Sr6P3S in P21/c
functional: HSE06
calculated band gap: 0.0 eV

orthorhombic Pd-In-Ga compound PdInGa in Pnma, no. 62
functional: r2SCAN
calculated band gap: 0.0 eV

monoclinic Rb3Sb2Te6Zr in C2/m, no. 12
functional: r2SCAN+rVV10
calculated band gap: 0.0 eV

CoC4O4·4H2O in C2/c
functional: r2SCAN+U+rVV10
calculated band gap: 2.7 eV

orthorhombic barium ruthenium oxide Ba5Ru3O12 in Pnma, no. 62
functional: HSE06
calculated band gap: 1.8 eV

triclinic RbLiSeO3·2H2O in P1, no. 1
functional: HSE06
calculated band gap: 6.0 eV

triclinic C6H6CdN4O4 in P-1, no. 2
functional: HSE06
calculated band gap: 3.6 eV

rhombohedral Sr-Mg-Zn compound Sr3Mg8Zn in R3m, no. 160
functional: r2SCAN
calculated band gap: 0.0 eV